DFT results

individual silver atom adsorbed on the (110) surface of copper under an equibiaxial compressive strain of 1.5% | transition-state theory on r2SCAN+rVV10 (remark: not checked against measurements) | site-to-site jump frequency per path along the easiest direction at 25 °C: 2.4e+07 s⁻¹ | site-to-site jump frequency per path along the easiest direction at 100 °C: 2.3e+08 s⁻¹ | site-to-site jump frequency per path along the easiest direction at 250 °C: 3e+09 s⁻¹ | site-to-site jump frequency per path along the easiest direction at 400 °C: 1.2e+10 s⁻¹